Formula	System	Method	Result
gaseous Ta(CH2Ph)Cl4	name: (benzyl)tetrachlorotantalum	ωB97M-V without VV10//ωB97X-D3(BJ)	total dipole moment 3.41 D
an isolated pair of neutral Zn and Bi atoms	lowest electronic state found, positive if the Bi end is positive	scalar-relativistic r2SCAN	dipole moment at R = 0.8 Å -3.25 D; dipole moment at R = 0.9 Å -0.74 D; dipole moment at R = 1 Å -0.38 D; dipole moment at R = 1.1 Å -0.13 D; dipole moment at R = 1.2 Å 0.46 D; dipole moment at R = 1.3 Å 0.17 D